DFT results

- Sn$_2$TiS$_5$Se (space group P3m1, no. 156): HSEsol (remark: doubtful: the step to a band edge, which was taken from another method's bands, may not hold here) calculated E$_g$ (direct) 0.907 eV